According to r2SCAN, PbCdSTe in R3m has an elastic Debye temperature of 127.5 K.